| crystal | symmetry | functional | electronic density of states at the Fermi level N(EF) [per eV per atom] |
|---|---|---|---|
| Ag5 Cu2 La5 | C2/m | r2SCAN | 0.76 |
| B2 Nb3 Ru5 | P4/mbm | r2SCAN | 0.20 |
| Mn1 Ni5 S1 | P4/mmm | r2SCAN | 0.40 |
| In1 Si3 Sr2 Zn4 | P-4m2 | r2SCAN | 0.22 |
| Al1 La5 Zn2 | I4/mcm | r2SCAN | 1.01 |
| Ag1 In2 Sr1 | R-3m | r2SCAN | 0.39 |
| Zr5Bi2 | C2/c | r2SCAN | 0.89 |
| Ba1 Cu2 Zn1 | R3m | r2SCAN | 0.61 |
| Sb4 Se1 Te2 | R-3m | r²SCAN+rVV10 | 0.038 |
| Ti1 Zn5 | Immm | r2SCAN | 0.46 |
| Au1 Bi4 Rh3 Sr2 | P-4m2 | r²SCAN+rVV10 | 0.59 |
| Bi2 In1 Pd7 | I4/mmm | r2SCAN | 0.27 |
| ScZrAl | P4/nmm | r2SCAN | 0.64 |
| Al1 Pd2 Pt6 | P42/mnm | r2SCAN | 0.99 |
| Hf4 Zr5 | I4/mmm | r2SCAN | 1.37 |
| Mg7Bi | P-6m2 | r2SCAN | 0.38 |
| MnCoNiSb | F-43m | r2SCAN | 0.58 |
| Al8 Ca1 Sc3 | P3m1 | r2SCAN | 0.63 |
| MgIr4B4 | P42/n | r2SCAN | 0.47 |
| Ba1 Ge2 Te4 | I4/m | r²SCAN+rVV10 | 0.26 |
| As1 Ca1 Pd2 Si1 | I4mm | r2SCAN | 0.43 |
| Hf1 Mg14 Zn1 | P-6m2 | r2SCAN | 0.44 |
| BiNiIn2O6 | R3 | r²SCAN+U | 0.16 |
| Al5 La1 Pt2 | Immm | r2SCAN | 0.26 |
| Au6 Mg2 Pd1 | C2/m | r2SCAN | 0.29 |
| Ge1 Ni6 Sn1 | P4/mmm | r2SCAN | 0.49 |
| Pt1 Pu2 | Pnma | r2SCAN | 1.46 |
| La1 Pt2 Zn3 | P6/mmm | r2SCAN | 0.42 |
| As5 Ca8 S1 | I-4 | r²SCAN+rVV10 | 0.47 |
| Ni6 Sb1 W1 | Pmm2 | r2SCAN | 0.66 |
| S6 Y3 Zr1 | R-3 | r2SCAN | 0.093 |
| Ir1 La1 Sn2 | Cmcm | r2SCAN | 0.44 |